In the lab, Al2O3 (corundum, R-3c) shows a refractive index of 1.76 (average value). In the lab, Al2O3 (phase not stated) shows an electronic permittivity of 3.1 (from n squared) and a size of the birefringence of 0.008. Al<sub>2</sub>O<sub>3</sub> (space group R-3) was studied in PBE+D3(BJ), where its frequency of the lowest Γ-point optical mode (negative values denote imaginary frequencies) equals 271.5 cm-1, its direction-averaged optical dielectric constant equals 3.150, its long-wavelength index of refraction (isotropic average) equals 1.775 and its refractive index difference n<sub>e</sub> − n<sub>o</sub> equals -0.042.